InGaSe2 (R3m), sheet, 4 layers by HSE06@PBE => computed electronic band gap 1.1 eV
Pb3S2Se (#139), (110) surface, film thickness 9.0 Å by PBE0@PBE => computed electronic band gap 2.0 eV
KLi4TaO5 (#2) by vdW-DF2 => computed electronic band gap 4.6 eV
TiCuSb (P63/mmc) by WC => computed electronic band gap 0.0 eV
HfTiC2 (P3m1) by DFT-LDA => computed electronic band gap 0.0 eV
PtNi (#12) by DFT (PBEsol) => computed electronic band gap 0.0 eV [experimental value: Pt0.5Ni0.5 (alloy, disordered fcc, Fm-3m): band gap 0 eV (a metal, no gap)]
SnGe2Se2Te (#156) by HSE06@PBE => computed electronic band gap 0.6 eV
ordered Zr0.5Hf0.5Se2 (#119) by hybrid DFT (HSE06) (remark: doubtful: the step to a band edge, which was taken from another method's bands, may not hold here) => computed electronic band gap 0.5 eV
alpha-germanium monotelluride (#160) by HSE06@PBE => computed electronic band gap 0.6 eV [experimental value: optical gap 0.8 eV (crystalline, approximate absorption edge, probably Burstein-shifted above the true gap)]
lead(II) oxalate (#2), nanosheet, layer count 1 by rev-vdW-DF2 => computed electronic band gap 3.0 eV
metallic lead, (0001)-oriented film, thickness ~12 Å, Cd replacing the outermost Pb atoms by PBEsol+SOC => computed electronic band gap 0.0 eV
chalcopyrite AgGaS2 (I-42d), (110) surface, 4.0 Å film by PBE+D3(BJ) => computed electronic band gap 2.6 eV [experimental value: bulk AgGaS2 (I-42d): band gap 2.7 eV]